| compound | symmetry | case | theory | remark | result |
|---|---|---|---|---|---|
| ordered AlAs0.75Sb0.25 | Pmm2 | -2.4% biaxial strain in the (100) plane | LAK | - | E_strain 13.95 meV per atom; ⟨σ∥⟩ (tension positive) -3.768 GPa |
| ordered W0.5Mo0.5N | P-3m1 | +2.4% biaxial strain in the (0001) plane | PET-OMat-S (machine-learned potential) | - | E_strain 22.57 meV per atom; ⟨σ∥⟩ (tension positive) 14.00 GPa |
| 3C-carborundum | - | +1.2% uniaxial strain along [110] | non-SCC DFTB (tight binding) | - | E_strain 1.991 meV per atom; uniaxial tensile stress (negative in compression) 4.954 GPa |
| spinel cadmium indium oxide | - | -3% biaxial strain in the (110) plane | CHGNet 0.3.0 (machine-learned potential) | - | E_strain 12.23 meV per atom; ⟨σ∥⟩ (tension positive) -4.425 GPa |
| AuCu2 | P-3m1 | -2% uniaxial strain along [0001] | PET-OMAD-S (machine-learned potential) | - | E_strain 2.806 meV per atom; uniaxial tensile stress (negative in compression) -3.309 GPa |
| ordered Sn0.5Ge0.5S2 | - | 2D form, +2% uniaxial strain in its plane, at right angles to a shortest lattice vector, other dimensions held | PET-MAD-S 1.6+D3(BJ) (machine-learned potential) | - | E_strain 3.572 meV per atom; uniaxial membrane stress (negative in compression) 1.545 N/m |
| Al8Co2TaTi | Imm2 | +3% biaxial strain in the (001) plane, other dimensions held | DFT-PBEsol | doubtful | E_strain 21.93 meV per atom |
| ordered Ta0.5Nb0.5P | Imm2 | -3% biaxial strain in the (010) plane | DFT-PBEsol | - | E_strain 30.18 meV per atom; ⟨σ∥⟩ (tension positive) -10.61 GPa |